First-principles data

At the PBEsol level, neutral B in an interstitial position (B_i) in FePd3 [No. 194] (Fe-rich limit, 24-atom supercell) shows a defect formation enthalpy ΔHf of 0.2 eV.